Computed values

## sodium cadmium oxide (Na4CdO3) (I-4m2, no. 119), (101) facet
r²SCAN+rVV10 results
surface energy: 0.5 J/m2

## Si5C2O14 (103) surface (P-4n2, no. 118)
r2SCAN meta-GGA results
surface energy: 1.0 J/m2

## lithium zinc indium telluride (LiZn2InTe4) (I-42m, no. 121), (001) facet
r2SCAN meta-GGA results
surface energy: 0.4 J/m2

## calcium nickel oxide (CaNiO2) (R-3m, no. 166), (10-14) facet
r²SCAN+U results
surface energy: 0.8 J/m2

## iridium oxide (IrO3) (Fd-3m, no. 227), (211) facet
r2SCAN meta-GGA results
surface energy: 0.6 J/m2

## strontium ruthenium oxide (SrRuO3) (Pnma, no. 62), (101) facet
r2SCAN meta-GGA results
surface energy: 1.3 J/m2

## Ni2Mg4GeO8 (110) surface (I4/mmm, no. 139)
r2SCAN meta-GGA results
surface energy: 1.1 J/m2

## Na-Ca-Bi compound NaCaBi (P4/nmm, no. 129), (101) facet
r2SCAN meta-GGA results
surface energy: 0.5 J/m2